{"formula": "PbMgO3", "sg": "R-3", "case": "(11-26) surface", "xc": "DFT-r2SCAN", "surface energy [J/m2]": 1.23}